Computed values

alpha-Al2O3 in R-3c, Ir_{Al} center, charge +2, spin 1, about C1 symmetry, nucleus: Al with 6 O at 1.79 to 2.12 Å, 2.89 Å from the atom with the most spin / PBEsol on HSE06 geometries / quadrupole coupling constant CQ(²⁷Al) -3.87 MHz / Voronoi atomic spin population ρ 0.005 electrons
AlN (aluminum nitride), Ir_{Al} center, charge -1, spin 3/2, about C3v symmetry, nucleus: Al with 4 N at 1.85 to 1.90 Å, 3.2 Å from the atom with the most spin, mean of 3 alike / DD-PBE0 on HSE06 geometries / quadrupole coupling constant CQ(²⁷Al) -2.91 MHz / Voronoi atomic spin population ρ 0.011 electrons